First-principles data

orthorhombic perovskite SrZrO$_3$ (010) in Pnma / band alignment (HSE06, as a correction to r2SCAN+rVV10) (remark: from the mean of two faces 1.6 eV apart; about 1.6 eV more on a face of like energy) / HSE06 carrier barrier min(ΔE$_c$, ΔE$_v$) from Si: 0.37 eV / VBO relative to Si (HSE06, lowest-energy facet, positive for a VBM below that of Si): 0.37 eV